Calculated properties

crystal	symmetry	method	elastic constant C33 [GPa]	elastic constant C44 [GPa]	Poisson's ratio (Hill average)	longitudinal speed of sound in a polycrystal [km/s]	transverse speed of sound in a polycrystal [km/s]	elastic Debye temperature [K]
Ti3Ir2NiAl3	P-62m	DFT-PBEsol	264.1	104.8	0.287	5.980	3.266	444.7